PdNiSrSi (No. 187) by SCAN (remark: doubtful: it includes the strain energy of another functional's geometry) -> energy of formation -0.6 eV per atom
MgPd3Cu2 (P-3m1) by rSCAN -> energy of formation -0.4 eV per atom
Ba2IrPtO6 (Fm-3m) by MS0 -> energy of formation -1.5 eV per atom
Sc2Ga2SnO8 (C2/m) by MACE-MPA-0 (machine-learned potential) -> energy of formation -2.5 eV per atom
CuIrFe₄Ge₂ (No. 115) by rVV10 (remark: doubtful: it includes the strain energy of another functional's geometry) -> energy of formation 0.1 eV per atom
MoTaSi₂C₄ (No. 156) by MS-PBEl (remark: doubtful: it includes the strain energy of another functional's geometry) -> energy of formation 0.2 eV per atom
MnSTe (No. 216) by PET-OMat-S (machine-learned potential) -> energy of formation -0.5 eV per atom
CuFeCa₂O₄ (No. 65) by TPSS (remark: doubtful: it includes the strain energy of another functional's geometry) -> energy of formation -1.9 eV per atom
ScHf3C2S2 (P3m1) by hybrid DFT (HSE06) (remark: doubtful: it includes the strain energy of another functional's geometry) -> energy of formation -1.5 eV per atom
IrCsS₂ (No. 160) by DFT (r2SCAN) -> energy of formation -0.8 eV per atom
NiIr₂Nb (No. 63) by DFT (r2SCAN) (remark: doubtful: it includes the strain energy of another functional's geometry) -> energy of formation -0.5 eV per atom
V3Pd (Pm-3m) by DFT (PBEsol) -> energy of formation 0.0 eV per atom